Crystal & Space group & Case & Theory & Remark & Result \\
\hline
the reaction ZrBr* + H* → Zr* + HBr* on Al-terminated D023-ZrAl3(110) & - & - & harmonic transition-state theory on rev-vdW-DF2 & this method missed its lab check on barriers & log10 of the backward rate constant in s⁻¹ (300 °C, per site at unit coverages) 12.7 \\
TiSi2 & Cmcm & suspended (110)-oriented film, 1.14 nm in thickness,, 20 atomic layers, both faces Si-terminated and cut 0.40 Å above the next Si layer, 300 K, current along [001] & RPBE on rescaled r²SCAN geometries & not checked against measurements & ballistic conductance per width 4.13 G₀/nm; ballistic conductance per cross-sectional area 0.278 ×10¹⁵ S/m²; ratio to the bulk's ballistic conductance per area 0.761; ratio to the bulk's conductivity (at the same constant relaxation time) 0.392 \\
SiCl3OCH3 + CH3OH → SiCl2(OCH3)2 + HCl TS (protolysis, gas phase) & - & singlet path & ωB97X-D3(BJ) & - & magnitude of the imaginary frequency 178 cm-1; total Hirshfeld charge on the first reactant's atoms -0.25 e \\
the reaction N2H4* → NH2NH* + H* on Ru(10-15) precovered with 2.2 tmm per nm² & - & 1.35 nm² cell, tmm: trimethylenemethane & harmonic transition-state theory on r²SCAN+rVV10//rev-vdW-DF2 & the same calculation in rev-vdW-DF2 missed its lab check on clean surfaces' barriers; the layer has a lower arrangement that the search missed; counts from the reactant's rearranged layer; the search may have missed a lower arrangement of the layer; any barrier to entering the layer is left out & log10 of the reaction probability per collision from the gas (300 °C, if the layer doesn't block it) 0.0 \\
amorphous SiOCN with 11 at.% H (Si40O40N18C10H14 model) & - & reaction Si-O + H2S → Si-SH + H-O of one molecule with one Si-O bond, at one 1.66 Å bond picked as typical, with the attacked Si bonded to 2 O, 1 N and 1 C, and the leaving O to 2 Si at an angle of 120° to the bond, with the molecule beside it, before it reacts & r²SCAN+rVV10 & the glass is a bond-switching model & Bader charge of the attacked Si 3.07 e; Bader charge of the leaving O -1.63 e; Bader charge of the molecule's S 0.10 e; Bader charge of the transferred H -0.03 e \\
HfO2-covered Si(001) & - & Si atom (bonded to 3 Si at 2.33 to 2.47 Å; 3.8 Å from the defect's centre; 4.3 Å into the Si from the interface) at a Si vacancy (charge 0; 4.6 Å into the Si from the interface) in a stack & r²SCAN ΔSCF on HSE06 geometries & atoms' shifts narrowly missed their lab check; one small model of the interface; atoms move off their sites; the defect has rebonded away from its first site; the frozen core made Si's shifts 12% too large in test molecules & core-level Si 2p binding-energy shift (relative to the mean line inside the Si without the defect) 0.32 eV \\
In-Zn-O in the amorphous phase (In:Zn at. ratio 1:3) & - & O atom (of a hydroxyl; neighbours Zn at 2.07 Å (which has 4 O), In at 2.22 Å (6 O), In at 2.35 Å (6 O); H at 0.974 Å; 0.97 Å from the defect) at interstitial H (charge +1; as a hydroxyl; nearest metals Zn at 2.4 Å, In at 2.5 Å, Zn at 2.5 Å, In at 2.6 Å and Zn at 3.0 Å), 1 eV broadening, energy scale calibrated to ZnO's measured peak & LAK with a full core hole on r²SCAN geometries & not checked against measurements; a learned potential made the glass & peak cross-section of the O K-edge absorption (1st of 3 peaks) 1.61 Mb; peak cross-section of the O K-edge absorption (2nd of 3 peaks) 0.94 Mb; peak cross-section of the O K-edge absorption (3rd of 3 peaks) 0.40 Mb \\
alpha-Al2O3 & R-3c & Ca on Al's site, charge +2, spin 3/2, about C3 symmetry, nucleus: Al with 6 O at 1.82 to 1.99 Å, 3.25 Å from the atom with the most spin, mean of 3 alike & HSE06 & the ground state is unsure; the isotropic part lacks core polarization & principal ²⁷Al hyperfine value (smallest in size) -3.39 MHz; principal ²⁷Al hyperfine value (middle in size) -4.00 MHz; principal ²⁷Al hyperfine value (largest in size) -4.40 MHz \\
Al(CH3)3* on Al3Ta(110) (Al-terminated) with 7.2 Br per nm² pre-adsorbed & - & 1.4 nm² cell & rev-vdW-DF2 & the surface itself rearranges; the layer rearranges into a lower form than its reference; the layer has a lower arrangement that the search missed; may include a further rebuilding of the surface & net Bader charge on the adsorbate 0.03 e; work function change on adsorption -0.29 eV; highest harmonic wavenumber of the adsorbate 3080 cm-1 \\
otherwise clean Ge(111)-2×2 with adatoms & - & reaction CH3* + H* → CH4(g) (recombinative desorption) at an adatom and the nearest rest atom (Ge-CH3 and Sn-H), 1.66 nm² cell & transition-state theory on rev-vdW-DF2//r²SCAN+rVV10 & r2SCAN+rVV10 missed its lab check on barriers & log10 of the rate constant of crossing the barrier in s⁻¹ (300 °C) -2.7; log10 of the rate constant of crossing the barrier in s⁻¹ (400 °C) -0.3; log10 of the rate constant of crossing the barrier in s⁻¹ (500 °C) 1.4 \\
bare TiN(100) & - & C atom (in C3H7O; bonded to 3 H and C; one of 2 alike) of the adsorbed product of the step Ti(OiPr)4 → Ti(OiPr)3* + OiPr*, coverage 0.86 per nm² & r²SCAN on r²SCAN+rVV10 geometries & not fully relaxed in its magnetic state; the product may have lower forms & Bader charge of C (ground state) 0.11 e; range of the initial-state C 1s shifts over the like atoms (highest less lowest) 0.30 eV \\
BN & F-43m & C_N-C_N associate, charge -1, spin 1/2, about C2v symmetry, nucleus: B with 1 C at 1.56 Å and 3 N at 1.57 to 1.58 Å, 1.56 Å from the atom with the most spin, mean of 4 alike & HSE06 & in a test radical the isotropic part was over 25% off the all-electron value & principal ¹¹B hyperfine value (smallest in size) -7.69 MHz; principal ¹¹B hyperfine value (middle in size) -10.4 MHz; principal ¹¹B hyperfine value (largest in size) -11.5 MHz; core-polarization part of the isotropic ¹¹B hyperfine coupling 0.98 MHz \\
MoP & P-6m2 & free-standing 1.13 nm thick (11-20) film, 7 atomic layers, with 5.6 N atoms/nm² adsorbed in an ordered layer on the top face & RPBE on rescaled r²SCAN geometries & not checked against measurements & adsorption energy per N atom (against ½ N2, negative if bound, without zero-point energy) -0.22 eV \\
acetylacetone (enol) adsorbed on Si(111), with one OH on each top Si atom & - & coverage 0.87 per nm², intact & ωB97M-V//r²SCAN+rVV10 & not checked against measurements; an idealized termination & adsorption energy (negative if bound) -0.85 eV \\
WOF4 adsorbed on (112)-oriented, Si-terminated tetragonal WSi2 after prior adsorption of 12.9 O atoms/nm² & - & 1.24 nm² cell & rev-vdW-DF2 & the surface itself rearranges; it may split as it lands; may include a further rebuilding of the surface & net Bader charge on the adsorbate -0.39 e; work function change on adsorption -0.18 eV; highest harmonic wavenumber of the adsorbate 1035 cm-1 \\
formation of Mo(NH2)(PF3)2* and PF3* from Mo(NH2)(PF3)3* on the Mo/N-terminated (001) facet of β-phase Mo2N & - & - & r²SCAN+rVV10//rev-vdW-DF2 & the same calculation in rev-vdW-DF2 missed its lab check; further bonds break past the saddle & activation barrier from the adsorbed reactant 0.94 eV \\
CHCHCCHCHCHO adsorbed on Rh(100) & - & - & r²SCAN+rVV10//rev-vdW-DF2 & the same calculation in rev-vdW-DF2 missed its lab check & formation energy (against CH4(g), H2O(g) and H2(g)) 5.27 eV \\
diamond (C) & - & Au_C, charge -1, spin 1, about C3v symmetry, nucleus: C with 4 C at 1.50 to 1.57 Å, 2.57 Å from the atom with the most spin, mean of 6 alike & HSE06 & - & isotropic ¹³C hyperfine coupling a -6.40 MHz; axial ¹³C hyperfine coupling b (A∥ = a + 2b) -0.49 MHz; net spin on the atom (in its Voronoi cell) 0.008 electrons; net s spin on the atom (in its PAW sphere) -0.002 electrons; net p spin on the atom (in its PAW sphere) -0.009 electrons \\
PtAl & P213 & free-standing 1.22 nm thick (100) film, 10 atomic layers, both faces Al/Pt-terminated and cut 0.92 Å above the next Al/Pt layer, with 4.2 F atoms/nm² adsorbed in an ordered layer on the top face & r²SCAN & - & height of F above the film's highest atom 1.58 Å; shortest distance from adsorbed F to Al 1.67 Å \\
wurtzite ZnO & P63mc & Si_Zn-V_Zn associate, charge 0, C1 symmetry, local vibrational mode: the 5th highest of 5 found about its light atoms, mostly of atoms other than the defect's Si, in a phonon gap & r²SCAN & its lab check passed, but had no case like this; further local modes may be missing & harmonic wavenumber 288 cm-1; harmonic wavenumber (³⁰Si in place of ²⁸Si at the defect's Si) 287 cm-1 \\
formation of V(OH)Cl3I from VOCl3 and HI via gas-phase addition & - & - & transition-state theory with Eckart tunneling on ωB97M-V//ωB97X-D3(BJ) & not checked against measurements; may be far slower at low pressure & log10 of the reaction probability per collision (100 °C, high-pressure limit) -20.2; log10 of the reaction probability per collision (200 °C, high-pressure limit) -16.8; log10 of the reaction probability per collision (300 °C, high-pressure limit) -14.5; log10 of the reaction probability per collision (400 °C, high-pressure limit) -12.9 \\
zinc-blende GaAs & F-43m & Sn on Ga's site next to interstitial H, charge +1, spin 1/2, about C3v symmetry, nucleus: Ga with 4 As at 2.45 to 2.47 Å, 6.91 Å from the atom with the most spin, mean of 3 alike & PBEsol on HSE06 geometries & this charge is never the stable one & net spin on the atom (in its Voronoi cell) 0.003 electrons \\
amorphous InGaZnO4 (cooled at 270 K/ps) & - & O atom (bonded to 3 In and 1 Ga; 2.75 Å from the defect) at an O vacancy with one H 2.3 Å away (charge -1; as H on metal; the missing O was bonded to 2 In and 2 Zn; the metals nearest to the vacant site are Zn at 1.6 Å, In at 1.8 Å, Zn at 1.9 Å, In at 2.3 Å and Ga at 3.4 Å) & HSE06 on r²SCAN geometries & such values missed their lab check; a learned potential made the glass; it may ionize in a larger cell; metals trap two of the electrons, and in HSE06 such forms are almost never as stable as charge +1 & quadrupole coupling C_Q of ¹⁷O 3.10 MHz \\
amorphous In-Ga-Zn oxide (In:Ga:Zn = 1:3:6) & - & In atom (with a share of the trapped electrons; neighbours O at 2.07, 2.18, 2.27 and 2.44 Å; nearest metal Ga at 2.59 Å; 2.16 Å from the defect) at an O vacancy holding one H (charge -1; as H on metal; the missing O was bonded to 1 In, 1 Ga and 2 Zn; nearest metals Zn at 1.9 Å, Zn at 2.0 Å, Ga at 2.0 Å, In at 2.2 Å and Zn at 2.8 Å) & r²SCAN & a learned potential made the glass; it may ionize in a larger cell; metals trap two of the electrons, and in HSE06 such forms are almost never as stable as charge +1 & gain of s electrons in the atom's sphere (relative to the same atom without the defect) 0.16 \\
ordered Hf0.5Zr0.5O2 & Pc & F_O-Y_Zr associate, polar orthorhombic phase, Hf and Zr in alternate (001) planes, charge -2, on the O site with 2 Zr at 2.04 to 2.16 Å and 1 Hf at 2.13 Å, atom: F with 1 Hf at 2.10 Å, 1 Y at 2.19 Å, 1 Zr at 2.32 Å and 5 O at 2.46 to 2.69 Å, part of the defect & r²SCAN ΔSCF & such values missed their lab check, which had only other elements & core-level F 1s binding-energy shift (relative to F on O's site at charge +1) -0.81 eV; initial-state part of the F 1s shift (relative to F on O's site at charge +1) -0.72 eV; final-state (screening) part of the F 1s shift (relative to F on O's site at charge +1) -0.09 eV \\
amorphous Ga2O3 & - & O atom (bonded to 4 Ga; 2.57 Å from the defect) at interstitial H (charge +1; as a hydroxyl; nearest metals Ga at 2.4 Å, Ga at 2.4 Å, Ga at 2.6 Å, Ga at 2.7 Å and Ga at 3.4 Å) & HSE06 on r²SCAN geometries & such values missed their lab check; a learned potential made the glass & quadrupole coupling C_Q of ¹⁷O 2.86 MHz \\
O-site F in amorphous Ga-Zn mixed oxide ([Ga]:[Zn] = 1:1) & - & at an O site originally bonded to Ga at 1.84 Å, Ga at 1.89 Å, Zn at 1.91 Å & r²SCAN & a learned potential made the glass; not checked against measurements; one site in one model; includes a lasting rearrangement of the glass & Fermi level, counted upwards from the conduction band minimum, at which the ion takes two electrons and parts into a neutral O vacancy and a distant ion (charge +1) 0.27 eV \\
Ga-Zn-O in the amorphous phase (Ga:Zn at. ratio 1:5) & - & Ga atom (bonded to 4 O; 3.90 Å from the defect) at interstitial H (charge -1; as a hydroxyl; nearest metals Zn at 2.4 Å, Zn at 2.6 Å, Zn at 2.7 Å, Zn at 2.7 Å and Zn at 2.7 Å) & LAK on r²SCAN geometries & such values missed their lab check; a learned potential made the glass; metals trap two of the electrons, and in HSE06 such forms are almost never as stable as charge +1; includes a lasting rearrangement of the glass & quadrupole coupling C_Q of ⁷¹Ga -11.3 MHz \\
Al2O3 on (0001)-oriented GaN & - & Al atom (bonded to 5 O at 1.82 to 2.05 Å; 2.2 Å from the defect's centre; 2.1 Å into the amorphous Al2O3 from the interface at the Ga face (0001) of GaN) at an O vacancy (charge 0; 1.1 Å into the amorphous Al2O3 from the interface at the Ga face (0001) of GaN) in a stack & PBEsol ΔSCF on HSE06 geometries & atoms' shifts narrowly missed their lab check; one small model of the interface; the glass has partly ordered; the frozen core made Al's shifts 12% off in test molecules & core-level Al 2p binding-energy shift (relative to the same atom without the defect) -0.06 eV; initial-state part of the Al 2p shift (relative to the same atom without the defect) 0.09 eV; final-state (screening) part of the Al 2p shift (relative to the same atom without the defect) -0.15 eV \\
Ga-Zn-O in the amorphous phase (Ga:Zn at. ratio 5:1) & - & Ga atom (bonded to 6 O; to 5 O without the defect; 2.80 Å from the defect) at interstitial H (charge -1; as a hydroxyl; nearest metals Zn at 2.5 Å, Ga at 2.5 Å, Ga at 2.6 Å, Ga at 2.6 Å and Ga at 2.8 Å) & r²SCAN & not checked against measurements; a learned potential made the glass; metals trap two of the electrons; without the cell's charged background, about 0.2 eV higher per unit of positive charge; with the core hole its sign may differ & initial-state Ga 1s binding-energy shift (relative to its element's mean in the defect-free film) -0.39 eV; initial-state Ga 1s binding-energy shift (relative to the same atom without the defect) -0.43 eV \\
monoclinic As2Se3 & - & Al_i, in the growth that favours it most, with chemical potentials relative to the elements of -2.13 eV for Al & r²SCAN+rVV10 with HSE06 band edges & a lower state may be missing; not checked against measurements & formation energy with Fermi level at valence band top (charge 0) 2.43 eV; formation energy with Fermi level at valence band top (charge -1) 3.58 eV \\
4H-SiC & - & Pd_Si, 4H polytype, charge +1, spin 1/2, on the hexagonal site of Si, about C3v symmetry, nucleus: Si with 4 C at 1.86 to 1.88 Å, 1.86 Å from the atom with the most spin, mean of 3 alike & HSE06 & the isotropic part lacks core polarization & principal ²⁹Si hyperfine value (smallest in size) 18.2 MHz; principal ²⁹Si hyperfine value (middle in size) 18.5 MHz; principal ²⁹Si hyperfine value (largest in size) 18.8 MHz \\